Simulation summary

crystal  symmetry  system  functional  remark  result
CaSe2O5 (calcium diselenite)  Pbca, No. 61  substitutional magnesium on the calcium site (Mg_Ca), at the defect's most favorable μ limit  r²SCAN with HSE06 band edges  further charges may be stable  formation energy with Fermi level in mid gap 0.61 eV
LaCuOSe (lanthanum copper oxyselenide)  P4/nmm, No. 129  lanthanum vacancy defect (Vac_La), at the defect's most favorable μ limit  r²SCAN with HSE06 band edges  further charges may be stable  formation energy with Fermi level in mid gap -0.43 eV
In3Ca8(100) surface  P-1, No. 2  terminated by Ca over Ca and Ca2In2  r2SCAN  -  tensile surface stress averaged over directions 0.3 N/m
CoSeCl  P3m1  -  HSE06  -  calculated layer band gap 2.88 eV
TiO2  I41/amd  Mg migration by the vacancy mechanism, anatase, on Ti's site, paired with a vacancy of Ti, charge -6  r2SCAN  The guest and the vacancy have formal charges of one sign, so they may repel, and be kept together only by the definition  migration barrier (along [0 1 0]) 2.08 eV; top of the highest hop in which the guest moves 1.94 eV; upper bound on the migration barrier (in all three dimensions) 2.38 eV
C10H10Cl4MnN2(20-1) surface  C2/c, No. 15  terminated by H over CH, from the bulk band edges  r²SCAN+rVV10  -  electron affinity 4.4 eV
Mg6SeS5  C2/m, No. 12  selenium-on-sulfur antisite defect (Se_S), Wyckoff site 4g, x = 0, y = 0.33, z = 0  r²SCAN with HSE06 band edges  -  zero phonon line (electron capture at charge +1) 3.32 eV
Sr2V0.25Mn0.75O4  I4/mmm  random alloy  HSE06  -  calculated band gap 1.6 eV
L12 SnPd3(110) surface  -  terminated by half a layer of Pd over PdSn  r2SCAN  -  tensile surface stress averaged over directions 1.1 N/m
CaCuIn2  Cmcm  (100) surface, ending in CaCuIn2 over CaCuIn2  r2SCAN  -  outer atoms move out from slab middle (Ca) -0.01 Å; outer atoms move out from slab middle (Cu) -0.16 Å; outer atoms move out from slab middle (In) 0.06 Å
SnZr3O8(112) surface  I-42m, No. 121  terminated by 2 O over O, from the bulk band edges  r2SCAN  -  ionization potential 7.3 eV
defect chalcopyrite HgAl2Se4  I-4  Si on Al's site, site 2c at 0 0.5 0.25  r²SCAN with HSE06 band edges  -  transition level above valence band (+1/0) 2.39 eV; transition level below conduction band (+1/0) 0.02 eV
wurtzite zinc(II) oxide  -  indium-vacancy pair (In_Zn–Vac_Zn)  PBE0  -  transition level above valence band (+1/0) 0.79 eV; transition level above valence band (0/-1) 1.17 eV
h-boron nitride(0001) surface  -  terminated by BN over BN, from the bulk band edges  HSE06  -  ionization potential 6.6 eV
(GdxLa1−x)2Sn2O7 (x = 0.125)  Fd-3m, No. 227  statistically disordered mixed crystal  r2SCAN  -  mean nearest neighbour distances (Gd–O) 2.49 Å; mean nearest neighbour distances (La–O) 2.55 Å
hexagonal La2O3  P-3m1  Si on La's site next to a vacancy of La  r2SCAN  the host may rearrange around Si_La–v_La(+1); Si_La–v_La can rearrange into a lower defect  transition level above valence band (+1/-2) 0.53 eV
Rh2Al9  P21/c  (001) surface, ending in half a plane of Rh over 2 Al  r2SCAN  -  work function 4.3 eV
Rh3TmC(110) surface  Pm-3m, No. 221  terminated by half a layer of Rh over TmRhC  r2SCAN  -  work function 3.9 eV
Mg2Si2AsP3  C2, No. 5  magnesium vacancy defect (Vac_Mg)  HSE06  further charges may be stable  transition level above valence band (+4/+3) 0.26 eV; transition level below conduction band (+4/+3) 1.67 eV; transition level above valence band (+3/0) 0.35 eV; transition level below conduction band (+3/0) 1.58 eV; transition level above valence band (0/-1) 0.63 eV; transition level below conduction band (0/-1) 1.31 eV
CuCr2O4  I41/amd  (001) surface, ending in Cr2O4 over Cu, from the bulk band edges  HSE06  -  electron affinity 3.8 eV
IrNiMg(101) surface  Imma, No. 74  terminated by half a layer of Ni over Mg  r2SCAN  -  outer atoms move out from slab middle (Ni) -0.04 Å
calcium ferrite-type strontium indate  -  -  r2SCAN  -  formation energy -2.2 eV per atom
AlVO4  C2/m  (001) surface, ending in 2 O over Al  r2SCAN  -  calculated gap at face 2.56 eV
TiSrSiO5  C2/c, No. 15  substitutional aluminum on the titanium site (Al_Ti)  r²SCAN with HSE06 band edges  -  emission width at 300 K (electron capture at charge 0) 0.82 eV
GaLiSiO4(210) surface  Pna21, No. 33  terminated by O over GaO, from the bulk band edges  r2SCAN  -  ionization potential 7.5 eV
La4CoN  C2/m  -  r²SCAN+rVV10  -  formation energy -0.5 eV per atom
alpha-ZrI2  P21/m  O on I's site, site 2e at 0.95 0.25 0.65, in the growth that favours it most  r²SCAN+rVV10 with HSE06 band edges  further charges may be stable  formation energy with Fermi level in mid gap 1.17 eV
GaCuU(0001) surface  P63/mmc, No. 194  terminated by CuGa over U  r2SCAN  -  work function 4.5 eV
GaFe6Mn(10-11) surface  P-6m2, No. 187  terminated by MnFe over FeGa  r2SCAN  -  work function 4.1 eV
Mg2SiSe4  Pnma  (011) surface, ending in half a plane of MgSe2 over Mg  r2SCAN  -  filled surface states above valence top 0.15 eV; empty surface states below conduction bottom 0.60 eV; tensile surface stress averaged over directions 0.0 N/m
NbPSe(001) surface  Immm, No. 71  terminated by Se over Nb  r2SCAN  -  outer atoms move out from slab middle (Se) -0.12 Å
PdTe2O5(11-2) surface  C2/c, No. 15  terminated by O over O and O  r²SCAN+rVV10  -  surface energy 0.4 J/m²